Simulation summary

Crystal; System; Functional; Remark; Mean length of the N atom's bonds to the host (in an adatom's place) [Å]; Mean length of the N atom's bonds to the host (in the top atomic layer (a site that bears an adatom)) [Å]; Mean host–N bond length for substitutional N at a threefold site in the top atomic layer [angstrom]; Mean distance from N in the second atomic layer to its bonded host neighbours [angstrom]; Average N–host bond length for N in the third atomic layer [angstrom]
clean Si(111)-2×2 with adatoms; neutral N atom on Si's site, 1.54 nm² cell; r2SCAN+rVV10; includes a rearrangement of the surface; 1.78; 1.82; 1.83; 1.92; 1.97